First-principles data

According to r2SCAN+rVV10, Sr₃Ga₂P₄ [Pnnm, No. 58] has a bulk over shear modulus of 1.53, a longitudinal sound speed of 4.98 km/s, a transverse sound speed of 2.94 km/s, a mean sound speed of 3.26 km/s, a Debye temperature of 333 K and a minimum lattice thermal conductivity of 0.71 W/(m K).
According to r²SCAN, V₃Mn₂Rh [P4/mmm, No. 123] (remark: metallic, and in good metals electrons carry most of the heat) has a bulk over shear modulus of 1.42, a longitudinal sound speed of 5.45 km/s, a transverse sound speed of 3.28 km/s, a mean sound speed of 3.63 km/s, a Debye temperature of 454 K and a minimum lattice thermal conductivity of 1.2 W/(m K).
At the r2SCAN+U level, Ba₃Ta₂VO₉ [P3̄m1, No. 164] shows a bulk over shear modulus of 1.54, a longitudinal sound speed of 5.97 km/s, a transverse sound speed of 3.52 km/s, a mean sound speed of 3.90 km/s, a Debye temperature of 485 K and a minimum lattice thermal conductivity of 1.3 W/(m K).
At the r²SCAN level, Sc2AuIn [P4/mmm] (remark: metallic, and in good metals electrons carry most of the heat) shows a bulk over shear modulus of 2.34, a longitudinal sound speed of 4.18 km/s, a transverse sound speed of 2.18 km/s, a mean sound speed of 2.44 km/s, a Debye temperature of 263 K and a minimum lattice thermal conductivity of 0.63 W/(m K).
At the r²SCAN level, HfTi₂Nb [P4/mmm, No. 123] (remark: metallic, and in good metals electrons carry most of the heat) shows a bulk over shear modulus of 2.96, a longitudinal sound speed of 4.56 km/s, a transverse sound speed of 2.20 km/s, a mean sound speed of 2.47 km/s, a Debye temperature of 276 K and a minimum lattice thermal conductivity of 0.70 W/(m K).
According to r²SCAN, Mn₂RhSe₄ [Cm, No. 8] (remark: metallic, and in good metals electrons carry most of the heat) has a bulk over shear modulus of 2.17, a longitudinal sound speed of 3.92 km/s, a transverse sound speed of 2.09 km/s, a mean sound speed of 2.34 km/s, a Debye temperature of 256 K and a minimum lattice thermal conductivity of 0.61 W/(m K).
According to r2SCAN+rVV10, Tb₇RhBr₁₂ [R3̄, No. 148] has a bulk over shear modulus of 1.47, a longitudinal sound speed of 2.45 km/s, a transverse sound speed of 1.47 km/s, a mean sound speed of 1.62 km/s, a Debye temperature of 154 K and a minimum lattice thermal conductivity of 0.30 W/(m K).
According to r2SCAN+rVV10, C₄H₇AgN₂O₃ [C222₁, No. 20] has a bulk over shear modulus of 2.54, a longitudinal sound speed of 4.31 km/s, a transverse sound speed of 2.19 km/s, a mean sound speed of 2.45 km/s, a Debye temperature of 353 K and a minimum lattice thermal conductivity of 1.1 W/(m K).
At the r²SCAN level, MnGa₃ [Pnma, No. 62] (remark: metallic, and in good metals electrons carry most of the heat) shows a bulk over shear modulus of 1.28, a longitudinal sound speed of 4.37 km/s, a transverse sound speed of 2.71 km/s, a mean sound speed of 2.98 km/s, a Debye temperature of 354 K and a minimum lattice thermal conductivity of 0.86 W/(m K).
At the r²SCAN level, CaCoGa5 [P4/mmm] (remark: metallic, and in good metals electrons carry most of the heat) shows a bulk over shear modulus of 1.43, a longitudinal sound speed of 4.92 km/s, a transverse sound speed of 2.96 km/s, a mean sound speed of 3.27 km/s, a Debye temperature of 378 K and a minimum lattice thermal conductivity of 0.91 W/(m K).
According to r²SCAN, Sc₅PSe₄ [I4/m, No. 87] (remark: metallic, and in good metals electrons carry most of the heat) has a bulk over shear modulus of 1.68, a longitudinal sound speed of 5.66 km/s, a transverse sound speed of 3.26 km/s, a mean sound speed of 3.62 km/s, a Debye temperature of 396 K and a minimum lattice thermal conductivity of 0.91 W/(m K).
According to r²SCAN, sodium peroxide [P6̄2m, No. 189] has a bulk over shear modulus of 1.64, a longitudinal sound speed of 6.25 km/s, a transverse sound speed of 3.63 km/s, a mean sound speed of 4.02 km/s, a Debye temperature of 521 K and a minimum lattice thermal conductivity of 1.4 W/(m K).
At the r²SCAN level, PtVO₄ [I4₁md, No. 109] shows a bulk over shear modulus of 2.48, a longitudinal sound speed of 6.97 km/s, a transverse sound speed of 3.57 km/s, a mean sound speed of 4.00 km/s, a Debye temperature of 547 K and a minimum lattice thermal conductivity of 1.7 W/(m K).
At the r²SCAN level, HoNiGa₂ [Cmcm, No. 63] (remark: metallic, and in good metals electrons carry most of the heat) shows a bulk over shear modulus of 1.82, a longitudinal sound speed of 4.50 km/s, a transverse sound speed of 2.53 km/s, a mean sound speed of 2.82 km/s, a Debye temperature of 328 K and a minimum lattice thermal conductivity of 0.81 W/(m K).
According to r2SCAN+rVV10, perovskite barium zirconium sulfide [Pnma, No. 62] has a bulk over shear modulus of 2.15, a longitudinal sound speed of 5.41 km/s, a transverse sound speed of 2.90 km/s, a mean sound speed of 3.24 km/s, a Debye temperature of 330 K and a minimum lattice thermal conductivity of 0.73 W/(m K).
According to r2SCAN+rVV10, WMo₃Te₂Se₆ [P6̄m2, No. 187] has a bulk over shear modulus of 1.40, a longitudinal sound speed of 3.51 km/s, a transverse sound speed of 2.12 km/s, a mean sound speed of 2.35 km/s, a Debye temperature of 250 K and a minimum lattice thermal conductivity of 0.55 W/(m K).
According to r2SCAN+rVV10, Ba₅La₃Te₈ [R3̄m, No. 166] (remark: metallic, and in good metals electrons carry most of the heat) has a bulk over shear modulus of 1.85, a longitudinal sound speed of 3.56 km/s, a transverse sound speed of 1.99 km/s, a mean sound speed of 2.22 km/s, a Debye temperature of 195 K and a minimum lattice thermal conductivity of 0.37 W/(m K).
According to r²SCAN, La4CoPd3 [Pmm2] (remark: metallic, and in good metals electrons carry most of the heat) has a bulk over shear modulus of 3.39, a longitudinal sound speed of 3.34 km/s, a transverse sound speed of 1.53 km/s, a mean sound speed of 1.73 km/s, a Debye temperature of 176 K and a minimum lattice thermal conductivity of 0.42 W/(m K).
According to r²SCAN, Sc3Ni2PdGa3 [P-62m] (remark: metallic, and in good metals electrons carry most of the heat) has a bulk over shear modulus of 2.52, a longitudinal sound speed of 5.30 km/s, a transverse sound speed of 2.70 km/s, a mean sound speed of 3.03 km/s, a Debye temperature of 357 K and a minimum lattice thermal conductivity of 0.94 W/(m K).
According to r²SCAN, Y₂HfCu₄Ge₄ [Immm, No. 71] (remark: metallic, and in good metals electrons carry most of the heat) has a bulk over shear modulus of 1.55, a longitudinal sound speed of 5.21 km/s, a transverse sound speed of 3.06 km/s, a mean sound speed of 3.40 km/s, a Debye temperature of 395 K and a minimum lattice thermal conductivity of 0.96 W/(m K).
At the r2SCAN+rVV10 level, C₈H₂₂I₆N₂ [P1̄, No. 2] shows a bulk over shear modulus of 2.65, a longitudinal sound speed of 2.51 km/s, a transverse sound speed of 1.26 km/s, a mean sound speed of 1.41 km/s, a Debye temperature of 177 K and a minimum lattice thermal conductivity of 0.50 W/(m K).
At the r²SCAN level, Hf₄Ru₃Cu [Pmmm, No. 47] (remark: metallic, and in good metals electrons carry most of the heat) shows a bulk over shear modulus of 2.50, a longitudinal sound speed of 4.65 km/s, a transverse sound speed of 2.38 km/s, a mean sound speed of 2.66 km/s, a Debye temperature of 309 K and a minimum lattice thermal conductivity of 0.80 W/(m K).
At the r2SCAN+rVV10 level, C14H10CdN6S2 [P-1] shows a bulk over shear modulus of 1.79, a longitudinal sound speed of 3.75 km/s, a transverse sound speed of 2.12 km/s, a mean sound speed of 2.36 km/s, a Debye temperature of 312 K and a minimum lattice thermal conductivity of 0.88 W/(m K).
At the r2SCAN+U level, PtCr₂O₆ [Pnnm, No. 58] shows a bulk over shear modulus of 1.96, a longitudinal sound speed of 6.34 km/s, a transverse sound speed of 3.50 km/s, a mean sound speed of 3.90 km/s, a Debye temperature of 531 K and a minimum lattice thermal conductivity of 1.6 W/(m K).